Crystal & Space group & Case & Functional & Remark & EA [eV] & expt. \\
\hline
monoclinic KErW & - & (021)-oriented surface, terminated by O (out of 3 O) over O, K, 2 O (out of 3 O) and W2O, from the bulk band edges & HSE & 4f levels left out & 3.29 & - \\
ZnMn3O7 & #148 & (01-15)-oriented surface, terminated by O over O, Zn, O (out of MnO2), MnO (out of MnO2), Mn, O and MnO, from the bulk band edges & HSE & - & 5.31 & - \\
cesium fluorosulfonate & #14 & (001)-oriented surface, terminated by OF over 2 O, from the bulk band edges & HSE & - & 0.66 & - \\
La2SiO5 & P21/c & (10-1) surface, ending in O over 2 O, from the bulk band edges & r²SCAN & - & 1.11 & - \\
LiClO4·3H2O & P63mc & (10-10) surface, ending in 2 O over ClOH2, from the bulk band edges & HSE & - & 1.39 & - \\
strontium gallium tantalate & #87 & (001)-oriented surface, terminated by GaTaO4 over Sr2O2, from the bulk band edges & HSE & - & 1.43 & - \\
B2CS & #122 & (102)-oriented surface, terminated by B over B2C2S2, from the bulk band edges & r²SCAN & - & 3.91 & - \\
V2Fe3Ge2 & #160 & (01-12)-oriented surface, terminated by Fe over 2 Ge, from the bulk band edges & HSE & - & 3.60 & - \\
Ba3NF3 & #11 & (10-1)-oriented surface, terminated by F over F and Ba, from the bulk band edges & r²SCAN & - & 1.12 & - \\
MgZnTe2 & #160 & (11-20)-oriented surface, terminated by MgZnTe2 over MgZnTe2, from the bulk band edges & r2SCAN+rVV10 & - & 3.80 & - \\
La3AgSnS7 & #173 & (10-10)-oriented surface, terminated by S over S and La, from the bulk band edges & r²SCAN & - & 3.56 & - \\
LaY(AsO4)2 & #82 & (112)-oriented surface, terminated by O over O, from the bulk band edges & r²SCAN & - & 2.90 & - \\
C-type scandium sesquioxide & - & (110)-oriented surface, terminated by ScO2 over Sc2O2, from the bulk band edges & HSE & - & 0.90 & - \\
petedunnite (CaZnSi2O6) & - & (110)-oriented surface, terminated by O over Zn, from the bulk band edges & r²SCAN & - & 2.70 & - \\
CsTa(PO4)2 & #12 & (101)-oriented surface, terminated by O over O and 2 O, from the bulk band edges & HSE & - & 3.70 & - \\
Mg2TaN3 & #36 & (110)-oriented surface, terminated by N over MgTaN, from the bulk band edges & r²SCAN & - & 1.05 & - \\
cadmium(II) selenide & #186 & (10-10)-oriented surface, terminated by half a layer of Cd2Se2 over CdSe, from the bulk band edges & HSE & - & 4.84 & CdSe (wurtzite, P63mc): electron affinity 4.95 eV (300 K) \\
CoSeO4·5H2O & P-1 & (01-1) surface, ending in H (out of OH3) over H (out of OH), O, half a plane of O, H, H, half a plane of O, O (out of OH), SeH, OH2 (out of OH3) and H, from the bulk band edges & HSE & - & 2.39 & - \\
wurtzite CdTe & P63mc & (11-20) surface, ending in CdTe over CdTe, from the bulk band edges & r2SCAN+rVV10 & - & 4.23 & CdTe (cubic, F-43m): electron affinity 4.4 eV \\
Tl2TiO3 & #62 & (100)-oriented surface, terminated by O over TlO, from the bulk band edges & r²SCAN & - & 2.68 & - \\
B2 barium monosulfide & - & (211)-oriented surface, terminated by half a layer of BaS over BaS, from the bulk band edges & r2SCAN+rVV10 & - & 2.29 & BaS (cubic, Fm-3m): electron affinity 0.84 eV (800 K) \\
Cs4PbO4 & #14 & (001)-oriented surface, terminated by 2 Cs over O, from the bulk band edges & r2SCAN+rVV10 & - & 0.72 & - \\
K2NiF4-type calcium orthosilicate & - & (110)-oriented surface, terminated by half a layer of O over Ca2SiO2, from the bulk band edges & HSE & - & 0.90 & - \\
BeSnAsP & #9 & (010)-oriented surface, terminated by As over Sn, from the bulk band edges & r²SCAN & - & 4.13 & - \\
Ta9NbO25 & #82 & (100)-oriented surface, terminated by half a layer of O over TaO, from the bulk band edges & r²SCAN & - & 4.37 & - \\
palladium(II) oxide chloride & #141 & (112)-oriented surface, terminated by Cl over half a layer of Pd and PdO, from the bulk band edges & r²SCAN & - & 4.94 & - \\
SrZn2F6 & #162 & (11-20)-oriented surface, terminated by 2 F over F, from the bulk band edges & r²SCAN & - & 3.00 & - \\
Ag2SnTeSe2 & #36 & (110)-oriented surface, terminated by AgSnTeSe over Ag, from the bulk band edges & HSE & - & 4.84 & - \\
SrAl2S4 & Fddd & (011) surface, ending in S over 2 S and S, from the bulk band edges & r²SCAN & - & 2.90 & - \\
diamond-cubic Ge & Fd-3m & (110) surface, ending in Ge over Ge, from the bulk band edges & r²SCAN & - & 4.35 & Ge (diamond structure, Fd-3m): electron affinity 4 eV (298 K) \\
Ba3YScS6 & #167 & (12-32)-oriented surface, terminated by YS (out of Y2S3) over S, from the bulk band edges & HSE & - & 2.31 & - \\
YAG (yttrium aluminium garnet) & #230 & (110)-oriented surface, terminated by half a layer of Al over O, from the bulk band edges & HSE & - & 1.64 & - \\